First-principles data

Task: estimate the PBEsol result for a Bi-for-Sr substitution (14-fold site) in anti-Ruddlesden-Popper OSb2Sr4 (I4/mmm) (5% Bi-doped) (remark: doubtful: the moment doesn't fit the electron count, so bands are partly filled on this k-mesh).
Answer: computed largest Eg near the Fermi energy 0.679 eV and computed E_gap (HOMO-LUMO) 0.000 eV

Q: What does PBE give for the (010) surface of TiIrO4 (Cmmm) (6.4 Å film)?
A: The workfunction is 5.91 eV.

Q: What does PBE+rVV10L give for a neutral Mo interstitial in Mo3ReS8 (Pmm2) (supercell of 24 atoms) (remark: doubtful: the cells may differ in a second way, such as a distortion that only some of them made, so their differences needn't come from the stated change)?
A: The electronic DOS in a window of about ±0.4 eV centered on the Fermi energy is 0.317 states/eV per atom.

Q: What does PBEsol give for the (101) surface plane of tetragonal platinum monosulfide (18.1-Å-thick slab)?
A: The ionization potential (IP) is 5.40 eV.

Q: What does WC give for neutral Y on the Ga site in GaN3ScY (P3m1) (relative to the pure elements, supercell of 24 atoms) (remark: doubtful: it includes the strain energy of another functional's geometry)?
A: The ΔEf is -2.84 eV.

Q: What does PBE give for orthorhombic NiGe (Pnma)?
A: The electronic DOS in a window of about ±0.4 eV centered on the Fermi energy is 0.333 states/eV per atom.

Task: estimate the r2SCAN result for a C-for-N substitution (next to 2 Al and 2 Ga) in ordered Ga0.2Al0.8N (Imm2) (20% C-doped) (remark: doubtful: the moment doesn't fit the electron count, so bands are partly filled on this k-mesh).
Answer: total spin moment per cell 0.558 μ_B and largest on-site spin moment 0.118 μ_B

Q: What does PBEsol give for the (11-20) surface plane of C2CrTi (R-3m) (7.3-Å-thick slab) (remark: doubtful)?
A: The electronic DOS in a window of about ±0.2 eV centered on the Fermi energy is 0.570 states/eV per atom.